{"compound": "Tl3(HSeO4)(SeO4)", "space_group": "Cm", "method": "r²SCAN", "m*_DOS (electrons) [m0]": 2.5, "conduction-band effective DOS at 300 K [cm⁻³]": 9.7e+19, "gap to the next-higher conduction band [eV]": 0.30, "valence-band hole effective mass [m0]": 2.8, "m_h* (DOS) [m0]": 7.8, "hole effective density of states (Nv) at 300 K [cm⁻³]": 5.5e+20}
{"compound": "Y2Al2Ge2C", "space_group": "I4/mmm", "method": "r²SCAN", "mean net atomic charge of Y from Bader analysis [e]": 1.67, "mean net atomic charge of Al from Bader analysis [e]": 2.00, "mean net atomic charge of Ge from Bader analysis [e]": -2.16, "mean net atomic charge of C from Bader analysis [e]": -3.03}
{"compound": "alpha-gadolinium sesquisulfide", "method": "r²SCAN", "Pugh ratio (K/G)": 2.06, "compressional wave velocity [km/s]": 4.69, "transverse acoustic velocity [km/s]": 2.55, "average sound velocity [km/s]": 2.84, "θ_Debye [K]": 301, "minimum lattice thermal conductivity [W/m-K]": 0.69}
{"compound": "CrTaO5", "space_group": "Pnma", "method": "r²SCAN+U", "mean net atomic charge of Cr from Bader analysis [e]": 2.19, "mean net atomic charge of Ta from Bader analysis [e]": 3.08, "mean net atomic charge of O from Bader analysis [e]": -1.05}
{"compound": "Sc2HfTe4", "space_group": "C2/m", "method": "r²SCAN+rVV10", "remark": "metallic, and in good metals electrons carry most of the heat", "Pugh ratio (K/G)": 1.66, "compressional wave velocity [km/s]": 3.93, "transverse acoustic velocity [km/s]": 2.27, "average sound velocity [km/s]": 2.52, "θ_Debye [K]": 248, "minimum lattice thermal conductivity [W/m-K]": 0.51}
{"compound": "Sc8Sn2Te", "space_group": "C2/m", "method": "r²SCAN", "density of states at the Fermi energy [per eV per atom]": 0.64}
{"compound": "Ba2PdAu3Bi4", "space_group": "P-4m2", "method": "r²SCAN+rVV10", "atomic volume [Å3/atom]": 28}
{"compound": "CaLa2Te3", "space_group": "P-3m1", "method": "r²SCAN+rVV10", "position of the reflectivity dip [nm]": 520, "reflectance at the dip minimum [%]": 14}
{"compound": "RbBaRhH6", "space_group": "F-43m", "method": "r²SCAN", "electron effective mass m* [m0]": 0.84}
{"compound": "K2ReO4", "space_group": "C2/m", "method": "HSE", "calculated energy gap [eV]": 2.2}
{"compound": "La3Ag5Al6", "space_group": "Pmmn", "method": "r²SCAN", "nearest-neighbour Ag–Al distance [Å]": 2.65, "NN Al–Al separation [Å]": 2.70, "nearest-neighbour La–Ag distance [Å]": 3.16, "nearest-neighbour La–Al distance [Å]": 3.21}
{"compound": "BaIn2TiF8", "space_group": "P2/m", "method": "r²SCAN+U", "average volume of barium atoms by Bader partitioning [Å^3]": 25.7, "average volume of indium atoms by Bader partitioning [Å^3]": 29.6, "average volume of titanium atoms by Bader partitioning [Å^3]": 6.5, "average volume of fluorine atoms by Bader partitioning [Å^3]": 15.8}
{"compound": "MoCoB3", "space_group": "Cmcm", "method": "r²SCAN", "single-crystal elastic constant C44 [GPa]": 192, "single-crystal elastic constant C55 [GPa]": 173, "single-crystal elastic constant C66 [GPa]": 179}
{"compound": "LiPaIr", "space_group": "P4/nmm", "system": "Ir-193 Mossbauer data", "method": "r²SCAN", "iridium isomer shift referenced to metallic iridium [mm/s]": 3.46}
{"compound": "CuMn2O4 (copper manganite)", "space_group": "I41/amd", "method": "HSE", "electron effective mass m* [m0]": 1.80}
{"compound": "BaCaSn", "space_group": "P63mc", "method": "HSE", "calculated minimum direct band gap [eV]": 0.75, "calculated band gap with SOC [eV]": 0.12, "calculated direct gap E_g,dir with spin-orbit coupling included [eV]": 0.73}